Computed values

orthorhombic Pd2ZnCu3O6 in Pmmm, #47, temperature: 300 / Boltzmann equation in PET-OMat, on a structure that the potential relaxed and DFT didn't / ratio of coherences' conductivity κ_C to total lattice thermal conductivity at 300 K (Boltzmann equation, machine-learned force field) 1.99 % / 4-phonon scattering normalised by total scattering for heat-transporting modes at 300 K (phonon Boltzmann equation, MLFF) 7.8 % / Λ at κ_cum/κ_L = 0.5 (MLP-based phonon BTE, 300 K) 48.0 nm / lattice contribution to the a-axis thermal conductivity at 300 K (MLFF + BTE) 18.75 W/mK / lattice thermal conductivity along the b axis at 300 K from the Boltzmann transport equation with a machine-learning potential 18.01 W/mK / phonon thermal conductivity along the c axis at 300 K from the BTE with an ML potential 14.91 W/mK
hexagonal Hf3Mg2Ge3 in P63/mcm, #193 / r2SCAN / frequency shift per unit pressure of the highest Gamma-point phonon 5.31 cm⁻¹ per GPa / mode Grüneisen parameter γ_i for the highest zone-centre optical mode 1.51 / pressure slope dν/dP of the highest-wavenumber Raman band 4.16 cm⁻¹ per GPa / γ_min for Γ-point modes with ω > 50 cm⁻¹ 1.13 / B (hydrostatic compression) 108 GPa / highest zone-centre vibrational wavenumber excluding the longitudinal-optical (LO) shift 379 cm-1
BaCu3S3 in Pm-3n / r2SCAN / ρ_calc 5.21 g/cm³ / ΔE vs. competing phases -22 meV per atom / cohesive energy 4.14 eV atom⁻¹ / electronic density of states at the Fermi level N(E_F) 0.29 per eV per atom
monoclinic PdMgO3(10-3) surface in P21/c, #14 / r2SCAN+rVV10 / surface energy per unit area 2.05 J/m2
Hf2AlC MAX phase in P63/mmc / r2SCAN / B_0 145 GPa
O3-CoNaO2(10-17) surface in R-3m, #166, spin-unpolarized / r2SCAN+U / surface energy per unit area 1.35 J/m2
tetragonal Al2Nb7Sc3 in P4/mmm, #123 / r2SCAN / ρ_calc 6.14 g/cm³ / ΔE vs. competing phases 56 meV per atom / cohesive energy 5.47 eV atom⁻¹ / electronic density of states at the Fermi level N(E_F) 1.11 per eV per atom
rhombohedral Hf3ON3Cl in R-3m, #166 / HSE06 / calculated E_g (direct) 3.46 eV
Cd2Se3S in P21 / r2SCAN+rVV10 / formation energy -0.47 eV atom⁻¹
tetragonal YCaC4(100) surface in I41/amd, #141 / r2SCAN / work function 2.56 eV
orthorhombic OsRuRe(010) surface in Ama2, #40 / r2SCAN / surface energy per unit area 3.33 J/m2
Ba4Ru3O15 in Cmc21 / HSE06 / calculated E_g (direct) 1.71 eV
orthorhombic In2Cu2Pd5(001) surface in Cmmm, #65 / r2SCAN / surface energy per unit area 1.46 J/m2
2H-WSe2 / HSE06 / minimum vertical separation between the two lowest conduction bands near the CBM (HSE06, up to 5 eV) 0.73 eV / limited density-of-states mass m_d for electrons with the HSE06 hybrid functional 1.55 m0
rhombohedral BiAl4InSb4 in R3m, #160 / HSE06+D3 / calculated energy gap 1.32 eV
cubic ordered Hf0.5Ti1.5WAl in Pn-3m, #224 / r2SCAN / B_0 162 GPa
rhombohedral IrBi6O12 in R-3, #148 / r2SCAN / B_0 76 GPa
orthorhombic Ta2Zr2HfO11 in Pnna, #52 / r2SCAN / shear modulus of elasticity 69 GPa / Young modulus 180 GPa
tetragonal Ga2Se5 in I4/m, #87 / r2SCAN+rVV10 / magnetic moment per atom 0.00 Bohr magnetons per atom
zircon-type TiSiO4 / r2SCAN+U / ρ_calc 3.99 g/cm³ / ΔE vs. competing phases 118 meV per atom
orthorhombic B5CN4 in Immm, #71 / r2SCAN / cell volume per atom 9.6 Å³/atom
hexagonal Re3Cu2O9 in P6/mmm, #191 / r2SCAN / optical transmission window width above the lowest-energy plasmon 0.00 eV / spectral bandwidth of optical hyperbolicity 0.23 eV / chroma C* 33 / L* 74 / a* -11 / b* value 31
tetragonal Al2SiSe in I-42d, #122 / DD-r2SCANH with spin-orbit coupling / smallest vertical gap relative to the band gap E_g, both from DD-r2SCANH 0.16 eV
hexagonal NF3 in P63, #173 / r2SCAN+rVV10 / ρ_calc 2.18 g/cm³ / ΔE vs. competing phases -486 meV per atom / cohesive energy 2.40 eV atom⁻¹
orthorhombic PtPdNd2O5 in Pna21, #33 / r2SCAN / formation energy -2.21 eV atom⁻¹
orthorhombic CrFeO3 in Pna21, #33 / r2SCAN+U / cell volume per atom 10.4 Å³/atom
HoMg2S3 in P-3m1 / r2SCAN+rVV10, for the best-conducting or the mean polarisation / photon energy for an interband contribution of 1 to the imaginary permittivity (light polarized along the best-conducting direction or polarization-averaged) 1.81 eV / energy of the first plasmon for the polarisation of highest conductivity or averaged over polarisations 1.66 eV
trigonal V2Be2ZnO8 in P-3, #147 / r2SCAN / B_0 129 GPa
orthorhombic CuAsTeSe in Pnma, #62 / r2SCAN+rVV10 / ρ_calc 5.90 g/cm³ / cohesive energy 3.18 eV atom⁻¹
tetragonal ZnNiHoSi2(110) surface in I-4m2, #119, spin-unpolarized / r2SCAN / work function 4.20 eV
rhombohedral Sc14LiNa6As7S14 in R3, #146 / G0W0@r2SCAN / N_v*K* (electrons, G_0W_0) 6.6 / G0W0 electron effective mass along the lightest direction 0.37 m0 / G0W0 electron effective mass along the heaviest direction 2.69 m0 / assured electron complexity factor (G0W0) 6.6 / assured electron density-of-states effective mass (G0W0) 1.85 m0
triclinic Zr3Lu4O12 in P-1, #2 / r2SCAN / static ε_r 20.3